1. wurtzite CoO(0001) with 5.7 bridging OH per nm² (a model of cobalt's native oxide) versus amorphous SiO2 with 4.1 OH per nm², initial uptake of (1-ethyl-1,4-cyclohexadiene)(ethylbenzene)ruthenium with no inhibitor, precursor at 10 Pa: transition-state theory on rev-vdW-DF2//r²SCAN+rVV10 (no better than guessing on published processes) (remark: this method missed its lab check on sticking probabilities; first steps on ideal surfaces, not a film's selectivity; one patch of a glass that a learned potential made; the limits are for a further step that takes 1 s or no time; the reference surface relaxed to a lower form; the slab has a lower form; this approach missed its lab check on selectivity; this method nearly closes the oxide's gap; uptake on SiO2 is rough; uptake on oxidised Co may be too low) lower limit of log10 of the uptake rate on oxidized Co over that on SiO2 at 150 °C -9.5, lower limit of log10 of the uptake rate on oxidized Co over that on SiO2 at 250 °C -7.6, lower limit of log10 of the uptake rate on oxidized Co over that on SiO2 at 350 °C -6.2, log10(r_ox-Co/r_SiO2) upper bound (150 °C) -3.4, log10(r_ox-Co/r_SiO2) upper bound (250 °C) 0.2, log10(r_ox-Co/r_SiO2) upper bound (350 °C) 1.0